First-principles data

Li2AuAs in Cmcm by PBEsol → bulk modulus 44 GPa
tetragonal MgAs2 in I4122 by r²SCAN → bulk modulus 43 GPa
triclinic MgHgSn2As3P in P1 by PBEsol → bulk modulus 55 GPa
rhombohedral In3Ga2Al2Sb7 in R3m by PET-OMat-S+D3(BJ) (machine-learned potential) → bulk modulus 44 GPa